Simulation summary

Crystal  Symmetry  System  Theory  Result
Ti4Nb2Mo  P-1, #2  (001) surface plane, 12.1 Å film  DFT-PBEsol  surface formation energy 2.34 J/m2
Sr2RhPtN  P4/mmm  O substituting for N, 1 in 6  DFT-r2SCAN  a 5.320 Å; unit-cell edge length c 3.754 Å; average nearest-neighbor distance at the 2-coordinate dopant site 1.990 Å; change in average atomic volume -0.302 %
AgBiSTe  P4/nmm  (100) surface, 7.0 Å film  DFT-r2SCAN  workfunction 4.96 eV
In4N3As  Cm, #8  aluminum-for-indium substitution (AlIn) (next to 4 N), 1 in 16  DFT-PBEsol  electronic DOS in a window of about ±0.4 eV centered on the Fermi energy 0.100 states/eV per atom
HfRhSi  Pnma, #62  (100) surface plane, 12.9 Å film  r²SCAN+SOC  surface formation energy 2.66 J/m2
Cs2Rb2OAt2  I4/mmm, #139  -  DFT-HSE06  ΔHf -1.45 eV per atom
Ti4SbN2S  P-6m2, #187  -  DFT-PBEsol  ΔHf -1.49 eV per atom
FeNi5  Cmmm  (010) surface, 15.6 Å film  DFT-r2SCAN  electronic DOS in a window of about ±0.2 eV centered on the Fermi energy 0.791 states/eV per atom; maximum spin magnetic moment on a single atom 3.085 Bohr magnetons
AgSbSe3  C2/m, #12  (100) surface plane, 6.8 Å film  DFT-PBEsol  electronic DOS in a window of about ±0.2 eV centered on the Fermi energy 0.381 states/eV per atom
K2CaSn2S4  C2/m  (100) surface, 6.5 Å film  r²SCAN+D3(BJ)  ionization energy 4.43 eV
VMnRuCo  F-43m, #216  -  DFT-PBEsol  electronic DOS in a window of about ±0.2 eV centered on the Fermi energy 0.660 states/eV per atom; average electron speed at the Fermi level 2.682 10⁵ m/s; spin polarization near the Fermi level 46.32 %; GH 90.95 GPa; Young's modulus E in the Hill approximation 241.2 GPa; C11 311.1 GPa
CdZn3Se4  R3m  neutral Zn vacancy (site 1 of 3), 32-atom cell  DFT-r2SCAN  average displacement of first-nearest-neighbor atoms away from the defect site -0.040 Å; largest displacement of a host atom 0.100 Å